{"formula": "thermal ALD of Ru on Ru(0001) from Ru(CH2CHCHCH2)(PhEt), then chd", "case": "doses: 10 Pa for 2 s then 100 Pa for 10 s, with 5 s purges, PhEt: ethylbenzene, chd: 1,3-cyclohexadiene", "xc": "a mean-field microkinetic model on optB88-vdW//rev-vdW-DF2 (worse than guessing on published processes)", "remark": "this model missed its lab check; the precursor already loosens a ligand as it lands; the model has no sink for the precursor's carbon, so any that stays limits growth; no growth of Ru, with solid C favoured; that may be false, as this functional puts deposition too far uphill; may be a numerical spike", "net areal density of Ru atoms added per cycle at 300 °C [atoms/nm²]": 0.016}